Crystal; Space group; Functional; Shear modulus [GPa]; Tensile modulus [GPa]; Poisson ratio (ν); Volumetric mass density [g cm⁻³]; Bulk modulus B [GPa]; Universal elastic anisotropy (AU)
intermetallic RuPdGaAl; #47; DFT (r2SCAN); 92.9; 241; 0.30; 9.23; 200; 0.16